## AlGa3N2As2 (R3m, No. 160)
HSE06 results
heat of formation: -0.19 eV/atom

## ZnGa4P4S (R3m), +1.5% biaxial strain in the (11-20) plane, other dimensions held
PBEsol results
E(ε) − E(0): 5.515 meV atom⁻¹
half-trace of the in-plane stress tensor (compression negative): 2.856 GPa

## GeSiO4 (I-4, No. 82)
LDA results
volume per atom: 14.9 A^3/atom

## SnCu10Ge (C2/m, No. 12)
HISS results
DOS near EF (about ±0.4 eV): 0.205 states/eV per atom